{"compound": "PtSbAs", "space_group": "No. 198", "method": "hybrid DFT (HSE06)", "theoretical widest gap near the Fermi level [eV]": 0.329, "theoretical gap between filled and empty levels [eV]": 0.329}
{"compound": "chalcopyrite CuAlS2", "space_group": "I-42d", "system": "As substituting for Cu, 1 in 10", "lab value": "undoped CuAlS2 (chalcopyrite, I-42d): band gap 3.5 eV (direct)", "method": "HISS", "theoretical widest gap near the Fermi level [eV]": 2.357, "theoretical gap between filled and empty levels [eV]": 2.357}
{"compound": "KAlC2O6", "space_group": "No. 148", "method": "HSE03", "theoretical widest gap near the Fermi level [eV]": 6.516, "theoretical gap between filled and empty levels [eV]": 6.516}
{"compound": "2H-VSe2", "system": "neutral hydrogen interstitial, 24-atom supercell", "method": "SCAN0", "remark": "doubtful", "theoretical widest gap near the Fermi level [eV]": 1.213, "theoretical gap between filled and empty levels [eV]": 1.213}
{"compound": "LiLaC2N4", "space_group": "P21/m", "system": "Na substituting for Li, 1 in 4", "method": "DFT (r2SCAN)", "theoretical widest gap near the Fermi level [eV]": 3.492, "theoretical gap between filled and empty levels [eV]": 3.492}
{"compound": "MgCdZn6O8", "space_group": "Pm", "system": "neutral Cd interstitial, 32-atom cell", "method": "hybrid DFT (HSE06)", "theoretical widest gap near the Fermi level [eV]": 1.247, "theoretical gap between filled and empty levels [eV]": 0.786}
{"compound": "InGaAl3Sb5", "space_group": "No. 160", "system": "tin dopant on an antimony site (site 3 of 5), sublattice concentration 1/20", "method": "r2SCAN+D3(BJ)", "theoretical widest gap near the Fermi level [eV]": 0.503, "theoretical gap between filled and empty levels [eV]": 0.000}
{"compound": "NiIn2GeO6", "space_group": "No. 146", "system": "neutral germanium antisite on the nickel site, 40-atom supercell", "method": "hybrid DFT (HSE06)", "theoretical widest gap near the Fermi level [eV]": 1.841, "theoretical gap between filled and empty levels [eV]": 1.841, "net spin moment of the cell [μB]": 6, "largest spin moment on one atom [μB]": 1.744}
{"compound": "BaCoTaO5", "space_group": "No. 15", "system": "neutral vacant barium site, 32-atom supercell", "method": "PBE0", "theoretical widest gap near the Fermi level [eV]": 2.891, "theoretical gap between filled and empty levels [eV]": 2.891, "net spin moment of the cell [μB]": 18, "largest spin moment on one atom [μB]": 3.162}
{"compound": "HfZr2TiO8", "space_group": "C2/m", "method": "hybrid DFT (HSE06)", "theoretical widest gap near the Fermi level [eV]": 4.154, "theoretical gap between filled and empty levels [eV]": 4.154}
{"compound": "ZnAl2GeN4", "space_group": "No. 121", "system": "boron dopant on a germanium site, sublattice concentration 1/5", "method": "DFT-PBEsol", "theoretical widest gap near the Fermi level [eV]": 2.851, "theoretical gap between filled and empty levels [eV]": 0.000}
{"compound": "YScO3", "space_group": "R3", "system": "Pb substituting for Sc (site 2 of 2), 1 in 8", "lab value": "YScO3 (amorphous): band gap 6.0 eV (film)", "method": "hybrid DFT (HSE06)", "theoretical widest gap near the Fermi level [eV]": 3.196, "theoretical gap between filled and empty levels [eV]": 1.293, "net spin moment of the cell [μB]": 1, "largest spin moment on one atom [μB]": 0.187}
{"compound": "In2Al2PAs3", "space_group": "No. 115", "system": "neutral indium antisite on the aluminum site, 32-atom supercell", "method": "r2SCANh", "theoretical widest gap near the Fermi level [eV]": 1.809, "theoretical gap between filled and empty levels [eV]": 1.809}
{"compound": "KSrNb2O6F", "space_group": "Immm", "system": "neutral Nb vacancy, 44-atom cell", "method": "DFT-PBEsol", "remark": "doubtful", "theoretical widest gap near the Fermi level [eV]": 0.997}
{"compound": "orthorhombic InS", "space_group": "No. 58", "system": "iridium dopant on an indium site, sublattice concentration 1/16", "lab value": "undoped InS (β, orthorhombic, Pnnm): band gap 2.07 eV (indirect)", "method": "TASK", "remark": "doubtful", "theoretical widest gap near the Fermi level [eV]": 0.804, "theoretical gap between filled and empty levels [eV]": 0.804}
{"compound": "tetragonal SrMoO4", "system": "scandium dopant on a molybdenum site, sublattice concentration 1/4", "method": "revPBE0", "theoretical widest gap near the Fermi level [eV]": 2.363, "theoretical gap between filled and empty levels [eV]": 1.686, "net spin moment of the cell [μB]": 3, "largest spin moment on one atom [μB]": 0.605}